Calculations on the reaction C2H5S* → C2H5* + S* at a full inhibitor layer of ethanethiol (bound by EtSH → C2H5S* + ½ H2; 6.1 per nm²) on clean tungsten (110) surface (simulation cell cross-section 1.48 nm²) with transition-state theory on r2SCAN+rVV10 (remark: this method missed its lab check on layers' densities and losses; other bonds change too; the products may lie far above their lowest places) yield a base-10 logarithm of the reverse rate coefficient in s⁻¹ at 250 °C of 4.6.
Calculations on the reaction Ru(PhEt)(Et-chd) → Ru(PhEt)* + Et-chd* (Ru(PhEt)(Et-chd) = (1-ethyl-1,4-cyclohexadiene)(ethylbenzene)ruthenium) on bare Ru(0001) (1.01 nm² cell, gas at 10 Pa) with transition-state theory on optB88-vdW//r2SCAN+rVV10 (remark: r2SCAN+rVV10 missed its lab check on sticking probabilities; a higher saddle may lie on the way) yield a base-10 logarithm of the reverse rate coefficient in s⁻¹ at 250 °C of -8.5 and a log10 of the probability of reaction per gas-surface collision at 250 °C of 0.0.
With transition-state theory on r2SCAN+rVV10, we obtain for the reaction AcOH → OAc* + H* (by O-H scission, with the H going to the surface's N; AcOH = acetic acid) on bare TiN(100) (1.16 nm² cell, gas at 10 Pa) (remark: this method missed its lab check on sticking probabilities; its electronic state is in doubt; the saddle may be that of another motion) a base-10 logarithm of the reverse rate coefficient in s⁻¹ at 250 °C of 7.8 and a log10 of the one-way (forward) rate per site in s⁻¹ at 250 °C, with no reverse reaction of 4.5.